| compound | system | functional | remark | isotropic hyperfine coupling a_iso(¹H) [MHz] | ¹H hyperfine coupling tensor principal component (smallest in magnitude) [MHz] | ¹H A-tensor principal value (middle by absolute value) [MHz] | ¹H A-tensor principal value (largest by absolute value) [MHz] |
|---|---|---|---|---|---|---|---|
| amorphous-phase InGaZnO4 | H atom (no metal; nearest O at 1.99 and 2.55 Å; H at 0.774 Å) at an O vacancy holding two H (charge +1; as H2; the missing O was bonded to 2 In and 1 Ga; nearest metals In at 2.1 Å, Ga at 2.3 Å, In at 3.0 Å, Ga at 3.7 Å and Ga at 3.8 Å) | r2SCAN | not checked against measurements; a learned potential made the glass; it may ionize in a larger cell; this form is never the stable one in HSE06 | 94 | 92.0 | 93.0 | 97.0 |